| formula | system | functional | remark | result |
|---|---|---|---|---|
| bare CoSi2(111), ending in a Si-Co-Si trilayer | F atom (bonded to Si of the surface; one of 2 alike) of reacted MoF6 (split into F4Mo (on Co and Si) and 2 × F (on Si)), coverage 0.91 per nm² | PBEsol ΔSCF on r2SCAN+rVV10 geometries | its lab check passed, but had no case like this; other products may be lower | E_B(F 1s) (E_F = 0, calibrated to one experimental line) 684.73 eV |
| bare amorphous InGaZnO4 | F atom (bonded to Mo, and to Ga of the surface) of intact adsorbed MoF6, coverage 0.86 per nm² | r2SCAN ΔSCF on r2SCAN+rVV10 geometries | its lab check passed, but had no case like this; one small patch, and a learned potential made the glass; partly dissociated, with a bond stretched by over 18%; a bond of the surface opens | E_B(F 1s) (adsorbate-free surface E_vac = 0, calibrated to one experimental line) 691.33 eV |